When C<sub>2</sub>Hf<sub>2</sub>NZr (No. 156) is calculated with r2SCAN+SOC, the N(E) within ~0.2 eV of E<sub>F</sub> is 0.156 states/eV per atom.
When the (010) Mo<sub>11</sub>Ti surface (No. 65) (film 13.2 angstroms in thickness) is calculated with PBEsol, the N(E) within ~0.2 eV of E<sub>F</sub> is 0.687 states/eV per atom.
When the (001) surface of YZn2Sn2 (Cmcm) (6.5 Å film) is calculated with LDA (remark: doubtful), the N(E) within ~0.2 eV of E<sub>F</sub> is 0.708 states/eV per atom.
When the (001) Nb<sub>2</sub>Ru surface (No. 139) (film 9.6 angstroms in thickness) is calculated with r2SCAN, the N(E) within ~0.2 eV of E<sub>F</sub> is 1.465 states/eV per atom.
We ran TM on the (10-10) Cr<sub>2</sub>Mo surface (No. 194) (film 12.4 angstroms in thickness) and found that its N(E) within ~0.2 eV of E<sub>F</sub> is 1.236 states/eV per atom.
When the (10-10) Ag<sub>2</sub>Mg<sub>6</sub>Pt surface (No. 164) (film 12.2 angstroms in thickness) is calculated with r2SCAN (remark: doubtful), the N(E) within ~0.2 eV of E<sub>F</sub> is 0.293 states/eV per atom.
We ran r2SCAN on the (110) surface of GaGe2Sb (I-42d) (6.3 Å film) (remark: doubtful) and found that its N(E) within ~0.2 eV of E<sub>F</sub> is 0.244 states/eV per atom.
When the (11-20) OSc<sub>2</sub> surface (No. 164) (film 6.4 angstroms in thickness) is calculated with HSE06, the N(E) within ~0.2 eV of E<sub>F</sub> is 0.387 states/eV per atom.